Calculated properties

Crystal, Space group, Method, Remark, Formation enthalpy [eV atom⁻¹]
ordered NiGe0.5Si0.5, "Pmc2_1, No. 26", PET-OMat-S (machine-learned potential), -, -0.36
2-manganese tetraphosphide, -, DFT (PBE), doubtful: it includes the strain energy of another functional's geometry, -0.37
SnP2S6, R3, optB88-vdW, doubtful: it includes the strain energy of another functional's geometry, -0.42
barium metatantalate, "Pbam, No. 55", DFT (PBEsol), -, -3.09